r2SCAN gives CrNbO4 (space group I4_1md) a tensile strain at maximum stress of 16 % and a σ_ideal (tension ∥ c) of 26.4 GPa.
r2SCAN predicts that quadruple perovskite SrCu3Fe4O12 has a tensile strain at maximum stress of 24 % and an ideal tensile strength along ⟨100⟩ of 22.5 GPa.
r2SCAN gives MgCr2O4 (space group Fd-3m) a tensile strain at maximum stress of 28 % and an ideal tensile strength along ⟨100⟩ of 41.7 GPa.
r2SCAN+U predicts that Mg2VO4 (space group I4_1/amd) has a tensile strain at maximum stress of 16 % and a σ_ideal (tension ∥ c) of 18.2 GPa.
r2SCAN gives Fe5Co3 (space group Im-3m) a tensile strain at maximum stress of 22 % and an ideal tensile strength along ⟨100⟩ of 19.1 GPa.